- platinum impurity at the CSL Σ5 (310)[001] symmetric tilt boundary in fcc copper, substituting for Cu 2.1 Å from the boundary plane, one solute atom per 0.81 nm²: DFT (r2SCAN) (remark: this method missed its lab check) segregation energy from substitutional solution in bulk copper (negative when the solute is bound) -0.08 eV
- interfacial Re in the Cu(111)/N-TaN(0001) coincidence interface (N-terminated TaN, WC structure type), one solute atom per 0.66 nm², matched at 4:3 surface cells, rotated by 30°, TaN strained by -0.6% and -0.6%: DFT (PBEsol) (remark: not checked against measurements; an idealized interface, with no sites tried inside the TaN) solute segregation energy to the lowest-energy site from a substitutional site in bulk Cu (negative if bound) -1.01 eV
- Zr-segregated Cu(001)/TiN(001) coincidence interface, substituting for Cu 0.8 Å from the interface plane, one solute atom per 0.83 nm², matched at 13:9 surface cells, rotated by 33.7°, TiN strained by 1.5% and 1.5%: DFT (r2SCAN) (remark: not checked against measurements; an idealized interface, with no sites tried inside the TiN) segregation energy from substitutional solution in bulk copper (negative when the solute is bound) -1.30 eV